Within BEEF-vdW, intermetallic Co<sub>5</sub>Cu<sub>2</sub>Al<sub>7</sub> (Cmmm, orthorhombic) is found to have a net magnetic moment μ of 0.09 μB per atom. Within optB86b-vdW, lithium manganese oxide (Li<sub>7</sub>Mn<sub>5</sub>O<sub>12</sub>) (P2/m, monoclinic) is found to have a net magnetic moment μ of 0.50 μB per atom. Within HISS, iron cobalt silicide (FeCoSi) (Pnma, orthorhombic) (10 GPa) (remark: doubtful: the cells may be in different spin or electronic states, so their differences needn't come from the stated change) is found to have a net magnetic moment μ of 1.07 μB per atom. Within LDA, magnesium nickel oxide (MgNi<sub>2</sub>O<sub>4</sub>) (Fd-3m, cubic) is found to have a net magnetic moment μ of 0.29 μB per atom. Within r2SCAN-L, intermetallic Ti<sub>2</sub>WPt<sub>3</sub> (P3m1, trigonal) is found to have a net magnetic moment μ of 0.21 μB per atom. Within PBEsol, intermetallic MnFe<sub>5</sub>Pt<sub>2</sub> (I4/mmm, tetragonal) (in the MnFe<sub>5</sub>Co<sub>2</sub> lattice) is found to have a net magnetic moment μ of 1.75 μB per atom. Within PBEsol, hexagonal dysprosium iron boride DyFe₃B₂ (P6/mmm) (shear strain of +6.75% between the [112̄0] and [0001] directions) (remark: doubtful: a reported test of magnetic order or of stability may not show what is said of it) is found to have a net magnetic moment μ of 1.21 μB per atom. Within PBEsol, neodymium sulfide (NdS<sub>2</sub>) (P2<sub>1</sub>/c, monoclinic) is found to have a net magnetic moment μ of 1.00 μB per atom.